Compound	System	Functional	Remark	Result
monoclinic (P21/c) HfO2 with Gd on 12.5% of the cation sites and compensating vacancies on 3.12% of the O sites	clamped to the polar phase's (111) plane at +2% biaxial strain, in its own lowest orientation, one quasi-random Hf28Gd4O62 cell	r²SCAN	not checked against measurements	short lattice constant of the pseudocubic cell 5.023 Å; intermediate pseudocubic lattice parameter 5.170 Å; max(a_pc, b_pc, c_pc) 5.335 Å
Hf₀.₅Zr₀.₅O₂ with the tetragonal P42/nmc structure	clamped to the polar phase's (001) plane at 0% biaxial strain, in its own lowest orientation, one quasi-random Hf16Zr16O64 cell	DFT-LDA	the same calculation in r2SCAN+rVV10 missed its lab check	ε_r^S (static, mean) 53.5; ε_⊥ at constant strain (4-fold axis in-plane) 71.7; smallest principal component of the clamped static dielectric tensor 18.6; middle eigenvalue of the static dielectric tensor at fixed strain 70.0; highest principal static relative permittivity at constant strain 71.9
tetragonal Hf₀.₅Zr₀.₅O₂ in P42/nmc with Al at 3.12% and Ga at 3.12% of the cation sites and O vacancies at 1.56% of the O sites for charge neutrality	stress-free, one quasi-random Hf15Zr15AlGaO63 cell	r2SCAN+rVV10	-	effective coordination of Ga atoms 4.0; mean Ga bond length 1.897 Å; effective coordination of O atoms 3.1; mean O bond length 2.111 Å
GeH4 adsorbed on bare monoclinic HfO2(-111)	coverage 0.76 per nm², intact	r2SCAN+rVV10	-	net charge of the adsorbed species by Bader partitioning 0.04 e; vacuum level shift ΔE_vac due to adsorption -0.34 eV
initially bare diamond(100), with symmetric dimers (2×1), after adsorbing 15.8 F per nm²	1.01 nm² cell	HSE06//r2SCAN+rVV10	r2SCAN+rVV10 missed its lab check on level shifts; r2SCAN+rVV10's magnetism here may be an artefact	shift of the vacuum level from the unmodified surface, relative to the potential deep in the slab 1.71 eV
pristine molybdenum (110) substrate	Br atom (bonded to 3 Mo of the surface) of reacted HBr (split into Br (on Mo) and H (on Mo)), coverage 0.89 per nm²	r2SCAN ΔSCF on r2SCAN+rVV10 geometries	other products may be lower	Br 3d5/2 core-electron binding energy (CEBE) from E_F on a scale anchored to one measured line 69.69 eV
amorphous-phase Ga₂O₃	Ga atom (neighbours O at 1.85, 1.90 and 1.93 Å; H at 1.76 Å; nearest metal Ga at 2.89 Å; 1.75 Å from the defect) at an O vacancy holding one H (charge 0; as H on metal; the missing O was bonded to 3 Ga; nearest metals Ga at 1.7 Å, Ga at 1.8 Å, Ga at 2.1 Å, Ga at 3.4 Å and Ga at 3.4 Å)	HSE06 on r2SCAN geometries	not checked against measurements; a learned potential made the glass; this method's Ga and In couplings were 30 to 70% too small in two measured radicals; the isotropic part lacks core polarization; this form is never the stable one in HSE06	Fermi contact term of the ⁶⁹Ga nucleus 483 MHz; smallest-magnitude principal component of the ⁶⁹Ga HFC tensor 457 MHz; intermediate-magnitude principal component of the gallium-69 hyperfine interaction 459 MHz; principal ⁶⁹Ga hyperfine coupling constant of largest magnitude 535 MHz
clean NiSi(010) surface (indexed in Pnma with b as the shortest axis)	surface Si atom (bonded to 4 Ni and Si, and to Si of the adsorbate; 0.1 Å above the adsorbate-free surface's top heavy atom) beside intact adsorbed SiH3, coverage 0.89 per nm²	PBEsol ΔSCF on r2SCAN+rVV10 geometries	its lab check passed, but had no case like this; the thin slab distorts; the surface is metastable, as it has a lower form; at best metastable, as a reacted form is lower	Si 2p3/2 core-electron binding energy (CEBE) from E_F on a scale anchored to one measured line 99.46 eV; Si 2p3/2 chemical shift referenced to the substrate's own Si 2p3/2 line -0.31 eV
Cu adatom on bare AlN(101̄0)	-	transition-state theory on rev-vdW-DF2 with r2SCAN+rVV10's prefactor	the same calculation in r2SCAN+rVV10 missed its lab check on barriers	k_hop,2 per path, second-easiest direction (T = 25 °C) 0.00012 s⁻¹; k_hop,2 per path, second-easiest direction (T = 100 °C) 0.29 s⁻¹; k_hop,2 per path, second-easiest direction (T = 250 °C) 2000 s⁻¹; k_hop,2 per path, second-easiest direction (T = 400 °C) 270000 s⁻¹
clean β-Si₃N₄(101̄0) slab	C atom (in CH3; bonded to 3 H, and to Si of the surface) of reacted AlMe2Cl (split into CH3Al (on N), CH3 (on Si) and Cl (on Si)), coverage 0.76 per nm²	PBEsol ΔSCF on r2SCAN+rVV10 geometries	not checked against measurements; other products may be lower	C 1s binding energy shift relative to C bonded to 3 H and Al in gas-phase AlMe2Cl 0.10 eV
GaN	interstitial iron (Feᵢ), charge +2, spin 2, about Cs symmetry, nucleus: Ga with 4 N at 1.89 to 2.06 Å and 1 Fe at 2.52 Å, 2.52 Å from the atom with the most spin, mean of 2 alike	r2SCAN on HSE06 geometries	the isotropic part lacks core polarization; in a test radical the isotropic part was over 25% off the all-electron value	⁶⁹Ga isotropic hyperfine coupling -10.6 MHz; dipolar hyperfine coupling T(⁶⁹Ga) (A∥ = A_iso + 2T) 0.74 MHz
the intermediate in the aqueous cleavage of the Al-O bond of AlF2(H2O)-OAl(OH)2(H2O) (a cluster model of Al2O3) by HF with H3O⁺	3 further explicit waters, etchant at 1 mol/L, its parts already together, a path on which the metal first binds the new group; at this point: with the bond whole and a new group other than water on the metal	ωB97M-V/SMD//B3LYP-D4	-	Al-O Wiberg bond order (bond to the leaving group) 0.47; IAO net charge q(Al) of the central atom 1.69 e; partial charge on the leaving oxygen from intrinsic atomic orbital analysis -0.91 e